DFT results

At the DFT-PBEsol level, the delta′-NbN(20-23) surface (No. 194) shows a surface energy σ of 2.69 J m⁻².
At the DFT-r2SCAN level, interstitial hydrogen in Mg2Cd3In6 (No. 2) shows a binding energy of an extra hydrogen atom to the host lattice of -0.44 eV, a V(host + one H atom) − V(host) of 4.8 Å3 and a total magnetic moment of the cell with one extra H atom relative to the pristine cell of 0.00 Bohr magnetons.
According to r2SCAN+rVV10, the (104) surface of CsI5 (Cmcm) has a surface energy σ of 0.17 J m⁻².
At the the study of adsorption in BEEF-vdW (on RPBE's structures) level, the CrNi2B4(001) surface (No. 71) shows a BEEF-vdW error estimate for E_ads(H) of 0.13 eV.
At the DFT-HSE06 level, MgRhSb (No. 216) shows a calculated band gap of 0.00 eV.
At the DFT-r2SCAN level, the Ba3Sn2(110) surface (No. 127) shows a surface energy σ of 0.48 J m⁻².
According to r2SCAN+U, a neutral vacancy on the molybdenum sublattice in HfMoO4 (No. 12) has a change in net spin moment caused by a single vacancy of 6 Bohr magnetons.
At the r2SCAN, with a core hole level, orthorhombic Zr3N4 (element: Zr) shows an average Zr 3d5/2 binding energy (core-hole method) of 179.63 eV and a ΔEB of Zr 3d5/2 (max − min over sites) of 0.30 eV.
At the the study of a defect (r2SCAN+rVV10, against HSE06's band edges) level, interstitial Br in CdIn4Sb4Se (R3m) shows a mid-gap defect formation energy in the most favourable chemical-potential limit of 1.66 eV and a midgap interstitial formation energy E_form relative to the elemental phase of 0.36 eV.
According to DFT-r2SCAN, the Tb5NiPb3(10-10) surface (No. 193) (spin-restricted) has an electron work function of 4.07 eV.
At the r2SCAN+rVV10 level, Hf11N12 (No. 2) shows an equilibrium crystal shape (ECS) elongation of 1.04, an ECS flatness of 1.08, an area fraction of the dominant facet family in the Wulff shape of 36 %, an average surface energy of the equilibrium crystal shape of 1.92 J m⁻², a nanoparticle formation energy (size 5 nm) of -1.787 eV/atom and a particle sphericity from the Wulff construction of 0.82.
According to DFT-r2SCAN, Hf3Co2Si3 (No. 63) has an atomic volume of 15.0 Å3/atom.
According to DFT-r2SCAN, Ba2AgCd (No. 38) has a formation energy from the elements of -0.28 eV/atom.
According to r2SCAN+rVV10, LiAgTiF6 (No. 163) has a total magnetic moment per atom of 0.00 μB/atom.
According to r2SCAN+rVV10, NaAg8Al4 (No. 139) has a formation energy from the elements of -0.07 eV/atom.
According to DFT-HSE06, MnTa2O6 (P42/mnm) has a calculated band gap of 3.12 eV.